Within r2SCAN meta-GGA, tin-doped P6₃mc InN with 2.78% substitution on the indium sublattice (8.9×10²⁰ dopant atoms/cm³) (periodic array of neutral dopants, at the undoped r2SCAN lattice) (remark: not checked against measurements) is found to have a mean lattice strain Δa/a on cell relaxation of 0.055 %, a fractional change in the c lattice constant if the supercell were relaxed of 0.138 %, a relative linear expansion perpendicular to c expected on cell optimization of 0.014 % and a linear lattice strain per unit dopant concentration of 0.62 Å3.

Within optB88-vdW//rev-vdW-DF2, the reaction Ir(MeCp)(chd)* → Ir(cyclo[C(CH2)CHCHCHCH])(chd)* + H* on Ir(211) precovered with 7.7 O per nm² (1.82 nm² cell, chd: 1,3-cyclohexadiene) (remark: the same calculation in rev-vdW-DF2 missed its lab check on clean surfaces' barriers; it binds differently on the clean surface) is found to have an E_TS(covered) − E_TS(clean), both relative to the gas phase of 2.20 eV.

a 6-atom Mg cluster on β-Si3N4(10-10) with 4.5 NH2 and 4.5 NH per nm² (lowest form found, unreacted with the surface) was studied in r2SCAN+rVV10 (remark: this method missed its lab check), where its energy per atom to break the cluster up completely into isolated adatoms on the surface equals 0.55 eV, its adatom detachment energy (one atom, final state an isolated adatom) equals 0.63 eV, its energy per atom relative to the bulk metal equals 0.91 eV, its E_b/n relative to isolated gas-phase atoms (positive = bound) equals 0.91 eV, its dissociation energy into adsorbed 4-atom and 2-atom clusters equals 0.93 eV and its dissociation energy into adsorbed 3-atom and 3-atom clusters equals 1.04 eV.

The Mg–Si complex (Mg_C–Si_C) in diamond (C) (charge +1, spin 1/2, about Cs symmetry, nucleus: Si with 3 C at 1.82 Å and 1 Mg at 2.23 Å, part of the defect, 2.38 Å from the atom with the most spin) was studied in HSE06 hybrid DFT (remark: probably depends on the cell's size; the isotropic part lacks core polarization), where its isotropic HFCC of ²⁹Si equals 47.4 MHz and its axial component b of the ²⁹Si hyperfine tensor (A∥ = a + 2b) equals 2.20 MHz.